Simulation summary

Q: What does HSE06 ΔSCF on r2SCAN geometries give for a Ga atom (neighbours O at 1.82, 1.84 and 1.96 Å; H at 1.72 and 1.76 Å; nearest metal Zn at 2.89 Å; 1.66 Å from the defect) at an O vacancy holding two H (charge 0; as two H on metals; the missing O was bonded to 2 In, 1 Ga and 1 Zn; nearest metals Ga at 1.7 Å, Zn at 2.0 Å, In at 2.2 Å, In at 2.6 Å and Zn at 3.3 Å) in a-InGaZnO4 (cooling rate 3 K/ps) (remark: not checked against measurements; a learned potential made the glass)?
A: The Ga 2p BE shift vs. mean Ga BE of the defect-free film is -0.19 eV.